First-principles data

1. MgO (space group Fm3̄m, #225), [100] tensile deformation with full transverse and shear relaxation: r2SCAN (remark: past the first instability in r2SCAN) strain perpendicular to both the pulling direction and [010] at 12.5% axial extension -2.2 %, strain perpendicular to both the pulling direction and [010] at 15% axial extension -2.5 %, strain perpendicular to both the pulling direction and [010] at 17.5% axial extension -2.8 %, strain perpendicular to both the pulling direction and [010] at 20% axial extension -3.1 %, strain perpendicular to both the pulling direction and [010] at 22.5% axial extension -3.4 %
2. CHNH₂* → CHNH* + H* on Ru/Si-terminated RuSi(110) with the CsCl structure: r2SCAN+rVV10//rev-vdW-DF2 (remark: not checked against measurements) ΔE_rxn (species adsorbed separately) 0.19 eV
3. single gas-phase pair of neutral O and In atoms, lowest state found, E(AB) − E(A) − E(B): scalar-relativistic CCSD(T) (remark: not checked against measurements) interaction energy ΔE_int at 0.5 Å 800.8 eV, interaction energy ΔE_int at 0.6 Å 444.1 eV, interaction energy ΔE_int at 0.7 Å 258.3 eV, interaction energy ΔE_int at 0.8 Å 156.0 eV, interaction energy ΔE_int at 0.9 Å 96.69 eV, interaction energy ΔE_int at 1 Å 60.55 eV
4. [Ni(CH₃S)(H₂O)₅]+ (solvent: water), octahedral, triplet, ligand bound by 1 thiol S; ligand, in any protonation state: methanethiolate: ωB97M-V/SMD//B3LYP-D4 with no outer waters HOMO level -7.902 eV, E(LUMO) (may correspond to a diffuse state) 0.495 eV, ΔG_solv (implicit solvent) -323.3 kJ mol⁻¹, total dipole moment (COM origin) 8.56 D
5. gaseous Ti(OEt), name: ethoxotitanium: ωB97X-D3(BJ) (remark: a ground state's spin is unsure) d(Ti–O) 1.822 Å
6. wurtzite Al₀.₆₇Sc₀.₃₃N with 16.7% B on the cation sublattice, zero stress, single Al₂₄Sc₁₆B₈N₄₈ SQS, monodomain state: r2SCAN+rVV10 clamped-ion e33 -0.44 C/m², relaxed-ion minus clamped-ion piezoelectric constant e33 2.94 C/m², clamped-ion elastic stiffness C33 389 GPa
7. gas-phase dissociative electron attachment e⁻ + SiH3CH2SiH2Me → SiH2Me⁻ + CH2SiH3, parent molecule: 1,3-disilabutane: ωB97M-V//ωB97X-D3(BJ) (remark: not checked against measurements) thermodynamic threshold energy at 0 K 2.68 eV
8. reaction cyclo[CCHCHCHCHCH]* → cyclo[CCCHCHCHCH]* + H* on Mo/Si-terminated tetragonal MoSi2(110): optB88-vdW//rev-vdW-DF2 (remark: the same calculation in rev-vdW-DF2 missed its lab check) activation energy from the adsorbed reactant 0.33 eV
9. second transition state in the aqueous cleavage of the Si-O bond of Si(CH3)3-OSiH3 (a cluster model of a low-k organosilicate) by HF2⁻, 3 further explicit waters, etchant at 1 mol/L, associative path; at this point: Si-O breaks and H transfer: ωB97M-V/SMD//B3LYP-D4 WBI(Si–O_leaving) 0.23, IAO atomic charge at the Si centre 1.55 e, q_IAO(leaving O) -0.97 e
10. substitutional fluorine impurity (F_O) in amorphous InGaZnO₄ prepared by melt quenching at 270 K/ps, O site originally coordinated by Ga (1.84 Å), two Zn (2.05 and 2.18 Å) and In (2.14 Å): HSE06 (remark: a learned potential made the glass; not checked against measurements; one site in one model) reaction energy E_r for occupying the vacant O site from ½F₂ (charge state going from 0 to +1, electron chemical potential at the CBM, negative if downhill) -4.36 eV, reaction energy E_r for occupying the vacant O site from ½F₂ (charge state going from +2 to +1, electron chemical potential at the CBM, negative if downhill) -5.54 eV
11. Sc+Ta co-substituted Hf₀.₅Zr₀.₅O₂ with the tetragonal P42/nmc structure (cation-site fractions: 12.5% Sc, 12.5% Ta), fully relaxed Hf₁₂Zr₁₂Sc₄Ta₄O₆₄ supercell, one special quasi-random structure: r2SCAN+rVV10 ECN(Ta) 5.5, mean Ta bond length 1.986 Å, ECN(O) 3.2, mean O bond length 2.115 Å
12. Mo(N(CH3)2)4 adsorbed on Mo(110) precovered with 11.4 O per nm², 1.75 nm² surface supercell: RPBE//rev-vdW-DF2 (remark: the same calculation in rev-vdW-DF2 missed its lab check on clean surfaces; includes a transfer of charge that depends on the cell, and is probably overstated; an adsorbed state may be short-lived; it may split as it lands; the layer has a lower arrangement that the search missed; it binds differently on the clean surface) change in adsorption energy relative to the clean surface (positive = weaker binding) -0.31 eV
13. Na single atom on pristine 1T-phase ZrS₂ monolayer, free-standing: HSE06+rVV10 on r2SCAN+rVV10 geometries (remark: the same calculation in r2SCAN+rVV10 missed its lab check; may not be converged) relative energy of the permeation transition state (reference: isolated atom) 2.39 eV
14. an isolated pair of neutral Ag and Hg atoms, lowest electronic state found, classical scattering by the repulsive part of the potential, by centre-of-mass energy: scalar-relativistic PBE0 (remark: not checked against measurements) transport cross section at 100 eV 5.77 Å², transport cross section at 300 eV 3.75 Å², transport cross section at 1000 eV 2.15 Å², transport cross section at 3000 eV 1.21 Å²
15. the aqueous cleavage of the Ge-Ge bond of GeH2(OH)-GeH3 (a cluster model of germanium) by F⁻, 3 further explicit waters, etchant at 1 mol/L, associative path: LC-ωPBE-D3(BJ)/SMD//B3LYP-D4 (remark: this method missed its lab check) Gibbs free energy of the product complex relative to the separated reactants at 25 °C 47.1 kJ mol⁻¹
16. initially unpassivated, dimerized silicon (100) in the buckled p(2×2) structure, after adsorbing 1.7 fluorine atoms per nm², reaction F(g) → F(surface), surface unit cell of 1.18 nm²: RPBE//r2SCAN+rVV10 (remark: r2SCAN+rVV10 missed its lab check on metals) mean ΔE_rxn from zero up to this coverage -5.35 eV
17. rock-salt SnSb (space group Fm-3m): PBEsol + Boltzmann transport with electron-phonon scattering (remark: the same calculation in r2SCAN missed its lab check; without dispersion, so weakly bound layers or chains may lie too far apart) ρ_ph(295 K) 9.20 μΩ cm, λ_mfp at 295 K, from ρλ/ρ_e-ph 9.65 nm
18. *SiH₂Cl₂ → *SiHCl₂ + *H over Ir(111): harmonic transition-state theory on RPBE//rev-vdW-DF2 (remark: it probably has a faster way to split; no saddle, as the path falls straight to the products; a reactant or product has no intact minimum) lg(k_rev/s⁻¹) at 300 °C, site-normalised, unit coverages 3.2
19. the gas-phase oxidative addition Co(CO)3 + NH3 → CoH(NH2)(CO)3: ωB97X-D3(BJ) (remark: a species has a lower, rearranged form) q(Co) (Hirshfeld, product) 0.01 e
20. bilayer SnSe₂ (antiparallel, AbC AcB stacking), planes listed from the bottom, A/B/C for anions, doped via symmetric top and back gates, Fermi-Dirac smearing of 300 K, atomic coordinates frozen: r2SCAN+rVV10 (remark: not checked against measurements; rough if the carriers fill a light pocket) Fermi level position with respect to the VBM for 3×10¹³ holes/cm² 0 meV, Fermi level position with respect to the VBM for 1×10¹³ holes/cm² 36 meV, Fermi level position with respect to the VBM for 0.3×10¹³ holes/cm² 70 meV, E_F relative to the CBM (n_s = 0.3×10¹³ cm⁻²) -35 meV, E_F relative to the CBM (n_s = 1×10¹³ cm⁻²) 6 meV, E_F relative to the CBM (n_s = 3×10¹³ cm⁻²) 65 meV
21. bare TiN(100) surface, reaction APTES → Si(OEt)2(C3H8N)* + OEt* (APTES = (3-aminopropyl)triethoxysilane), 1.16 nm² surface unit cell: RPBE//r2SCAN+rVV10 (remark: not checked against measurements; the product is barely a minimum) adsorbed-product state energy with respect to the isolated reactants 0.87 eV
22. amorphous Al₂O₃ on an amorphous InGaZnO₄ substrate, O atom (bonded to 3 Al at 1.81 to 1.98 Å; 4.8 Å from the defect's centre; 1.0 Å into the amorphous Al2O3 from the interface) at an O vacancy (charge 0; 2.0 Å into the amorphous Al2O3 from the interface) in a stack: PBEsol ΔSCF on HSE06 geometries (remark: atoms' shifts narrowly missed their lab check; one small model of the interface; includes a wider rearrangement of the stack) XPS binding-energy shift of O 1s from the same atom's defect-free value 1.09 eV, O 1s ΔBE, initial-state part (with defect minus without, same atom) 1.01 eV, final-state contribution to the O 1s core-level shift relative to the same atom without the defect 0.08 eV
23. amorphous In-Zn oxide (In:Zn = 1:1), O atom (neighbours Zn at 1.93 Å (which has 4 O), In at 2.08 Å (5 O), Zn at 2.12 Å (4 O), In at 2.24 Å (6 O); 2.93 Å from the defect) at an O vacancy (charge +2; the missing O was bonded to 1 In and 3 Zn; nearest metals Zn at 2.3 Å, Zn at 2.3 Å, Zn at 2.5 Å, In at 2.5 Å and Zn at 3.0 Å): r2SCAN with half a core hole (remark: such values missed their lab check; a learned potential made the glass) O K-edge absorption onset shift relative to the same atom without the defect 0.06 eV, O K-edge absorption centroid shift relative to the same atom without the defect 0.11 eV
24. SiCl₃(OSiH₃) → SiCl₂(OSiH₃) + Cl (gas phase): r2SCAN-D4//ωB97X-D3(BJ) (remark: not checked against measurements) 0 K bond dissociation energy 4.68 eV
25. process e⁻ + In(AsH₃) → In⁻ + AsH₃ (DEA, gas phase): r2SCAN-D4//ωB97X-D3(BJ) (remark: not checked against measurements; an atom's spin-orbit lowering may be too small) thermodynamic threshold energy at 0 K -0.33 eV
26. Al-substituted NiSi₂(111) (Si-terminated, one Si → Al, site depth 4.6 Å): rev-vdW-DF2 Δz of Al from the topmost clean-surface atoms (positive outward) -4.60 Å, off-site relaxation distance of aluminum 0.02 Å, r(Al–nearest Ni) 2.41 Å, r(Al–nearest Si) 2.69 Å, net Bader charge of Al 1.96 e, max. host atom displacement 0.07 Å
27. Ag (space group Fm-3m), jump of one solute In atom into a neighboring Ag vacancy, 2.9 Å jump with fractional vector 0, 0.5, 0.5: RPBE (remark: not checked against measurements) activation barrier for the jump 0.35 eV
28. reaction Al(iPr-amd)(CH3)2* → Al(iPr-amd)(CH3)* + CH3* on Al/Ni-terminated NiAl(110), iPr-amd: N,N'-diisopropylacetamidinate: harmonic transition-state theory on RPBE//rev-vdW-DF2 lg(k_rev/s⁻¹) at 300 °C, site-normalised, unit coverages 7.4, log10 of the reactive sticking coefficient at 300 °C -20.8
29. aqueous conversion of [Hf(O2)(OH)3(H2O)2]⁻ (distorted pentagonal bipyramidal, singlet, ligand bound by 2 O) to [Hf(HO2)(OH)4(H2O)]⁻ (octahedral, singlet, ligand bound by 1 O, protonated at O), balanced by liquid water; ligand, in any protonation state: peroxide: LC-ωPBE-D3(BJ)/SMD//B3LYP-D4 with no outer waters (remark: not checked against measurements) Gibbs energy change under standard-state conditions at 25 °C 2.0 kJ mol⁻¹
30. interstitial hydrogen in amorphous indium gallium oxide (In:Ga = 1:2), S5 (180-atom structural model): HISS (remark: a learned potential made the glass; not checked against measurements) depth of the (+1/-1) level below the conduction band edge with each charge state at its most stable site and only the hydride counted at -1 -0.31 eV, +1/-1 transition level depth below the conduction band edge, from the global-minimum site of each charge state -0.15 eV
31. gas-phase DI channel e⁻ + SiF₃Cl → 2e⁻ + SiF₂Cl⁺ + F: PBE0-D3(BJ)//ωB97X-D3(BJ) (remark: not checked against measurements) thermodynamic threshold energy at 0 K 15.29 eV
32. initially bare InP(110), after adsorbing 4.1 HBr per nm², 1.47 nm² cell: HSE06//r2SCAN+rVV10 (remark: r2SCAN+rVV10 missed its lab check on level shifts) highest occupied state of the slab's upper half relative to the vacuum level -6.79 eV, LUMO level of the upper half of the slab relative to vacuum -4.83 eV